DFT results

formula	symmetry	system	functional	result
tetragonal Ga2Pd3	No. 139	-	r²SCAN	B0 161 GPa
monoclinic CaMnO8S2	No. 12	-	r2SCAN+U	number of 3d electrons per manganese atom in filled states 5.1; Mn 3d-band center vs. VBM (occupied states) -1.99 eV; number of 3p electrons per sulfur atom in filled states 1.2; S 3p-band center vs. VBM (occupied states) -7.22 eV; number of 2p electrons per oxygen atom in filled states 5.0; O 2p-band center vs. VBM (occupied states) -3.97 eV
orthorhombic BaMnSe3Zn	No. 63	-	r2SCAN+rVV10	G-modulus 24.0 GPa; Young's modulus E 61.6 GPa; ν 0.28; crystal density 5.57 g/cm^3; K 46.8 GPa; universal anisotropy 0.67
tetragonal CaMg9Rh2	No. 141	-	r²SCAN	reflectance at 450 nm 68 %; reflectance at 550 nm 68 %; reflectance at 633 nm 69 %; reflectance at 650 nm 69 %
LaCm(PO4)2	I-4m2	-	r²SCAN	total magnetic moment 7 μB per formula unit; magnetization 0.51 T
monoclinic Br8NpRbSn2	No. 10	237Np Mössbauer spectrum	r²SCAN	chemical isomer shift of neptunium with respect to NpAl2 29 mm/s
tetragonal Al2Ir3Zr	No. 123	-	r²SCAN	partial DOS of Zr 4d states at EF per eV and Zr atom 0.60; partial DOS of Ir 5d states at EF per eV and Ir atom 0.22; partial DOS of Al 3p states at EF per eV and Al atom 0.099
NdMnO3	Pnma	-	r2SCAN+U	G-modulus 68.9 GPa; Young's modulus E 179 GPa; ν 0.30; crystal density 6.80 g/cm^3; K 141 GPa; universal anisotropy 0.95